Computed values

According to r2SCAN+SOC, Ga substituting for Zn in Zr3Pd3Zn2Al (Cm) (1 in 12) (remark: doubtful: it includes the strain energy of another functional's geometry) has a substitution energy E_sub of -0.62 eV. At the DFT (PBEsol) level, nickel substituting for tin (NiSn) in A15 Ta3Sn (1 in every 8 substituted) shows a substitution energy E_sub of 0.90 eV. At the r2SCAN meta-GGA level, strontium substituting for cesium (SrCs) in Cs2CaCd2Te4 (P-1) (1 in every 8 substituted) (remark: doubtful) shows a substitution energy E_sub of 0.74 eV. At the SevenNet-l3i5 (machine-learned potential) level, Al substituting for Ga in rock-salt GaTe (Fm-3m) (1 in 27) shows a substitution energy E_sub of -0.28 eV. At the vdW-DF2 level, antimony substituting for arsenic (SbAs) in aluminum arsenide (P42/mnm) (1 in every 16 substituted) (remark: doubtful: it includes the strain energy of another functional's geometry) shows a substitution energy E_sub of 0.84 eV. At the DFT (PBEsol) level, Li substituting for Ti in A15 Ti3Ir (Pm-3n) (1 in 24) shows a substitution energy E_sub of 1.41 eV. At the PET-OMat-S (machine-learned potential) level, Cu substituting for Mg (10-fold site) in SrMg5Zn2 (Immm) (1 in 15) shows a substitution energy E_sub of 0.16 eV. According to PET-OMAD-S (machine-learned potential), bismuth substituting for zirconium (BiZr) (6-fold site) in Zr3AlC2 MAX phase (1 in every 18 substituted) has a substitution energy E_sub of 7.03 eV. According to DFT (PBEsol), Li substituting for Zn (9-fold site) in Ba2Zn2Al (C2/m) (1 in 12) has a substitution energy E_sub of 0.45 eV. According to mBEEF, rhenium substituting for aluminum (ReAl) in RuAl2 (I4/mmm) (1 in every 18 substituted) has a substitution energy E_sub of 2.35 eV. According to DFT-LDA, indium substituting for titanium (InTi) (site 1 of 2) in HfTi2SiC4 (P3m1) (1 in every 8 substituted) (remark: doubtful: it includes the strain energy of another functional's geometry) has a substitution energy E_sub of 3.71 eV. At the r2SCAN meta-GGA level, barium substituting for calcium (BaCa) in Ca2PtNi3 (R-3m) (1 in every 8 substituted) shows a substitution energy E_sub of 1.19 eV. At the DFT (PBEsol) level, silicon substituting for aluminum (SiAl) (site 2 of 3) in Ga5Al3As8 (R3m) (1 in every 9 substituted) shows a substitution energy E_sub of 1.62 eV. According to r2SCAN+D3(BJ)-ATM, palladium substituting for silicon (PdSi) in tantalum disilicide (P3212) (1 in every 18 substituted) has a substitution energy E_sub of 0.98 eV. At the SevenNet-l3i5 (machine-learned potential) level, antimony substituting for arsenic (SbAs) in Pd2AsTe (P21/c) (1 in every 8 substituted) (remark: doubtful: it relaxed to a cell whose proportions differ from the given one's by over 8%) shows a substitution energy E_sub of -0.16 eV. According to DFT (PBEsol), chlorine substituting for phosphorus (ClP) in tantalum phosphide (I41md) (1 in every 18 substituted) (remark: doubtful) has a substitution energy E_sub of 2.06 eV. According to r2SCAN+D3(BJ), I substituting for Te in 1T-SiTe2 (P-3m1) (1 in 36) has a substitution energy E_sub of -0.68 eV. At the r2SCAN meta-GGA level, fluorine substituting for oxygen (FO) in Rb2PdO2 (Immm) (1 in every 14 substituted) shows a substitution energy E_sub of -0.79 eV. According to DFT (PBEsol), Cr substituting for Al in TaCo2Al (Fm-3m) (1 in 8) has a substitution energy E_sub of 1.84 eV. At the HSE06 hybrid DFT level, iodine substituting for selenium (ISe) (site 4 of 4) in SnGe3Se8 (C2) (1 in every 24 substituted) shows a substitution energy E_sub of 1.21 eV. According to r2SCAN+SOC, gallium substituting for silicon (GaSi) (next to 3 Co, 4 Hf, 1 Nb and 1 Si) in HfNbCoSi2 (C2/m) (1 in every 12 substituted) (remark: doubtful: it includes the strain energy of another functional's geometry) has a substitution energy E_sub of 1.12 eV. According to r2SCAN meta-GGA, selenium substituting for tin (SeSn) in cadmium tin phosphide chalcopyrite (1 in every 8 substituted) has a substitution energy E_sub of 2.58 eV. According to HSE06 hybrid DFT, zirconium substituting for titanium (ZrTi) (3-fold site) in Ti3C2Si MAX phase (1 in every 24 substituted) (remark: doubtful: it includes the strain energy of another functional's geometry) has a substitution energy E_sub of 0.44 eV. According to MACE-MPA-0 (machine-learned potential), As substituting for Si in Mo6GaSi (Pm-3) (1 in 4) has a substitution energy E_sub of 1.24 eV.